DFT results

| Formula | Symmetry | Theory | Remark | Energy relative to the composition-weighted average of BeCd2ZnSe4 and BeCd2HgSe4 in their Pm forms [meV/atom] |
|---|---|---|---|---|
| monoclinic Be2Cd4ZnHgSe8 | #8 | PW91 | doubtful: it includes the strain energy of another functional's geometry | 2.411 |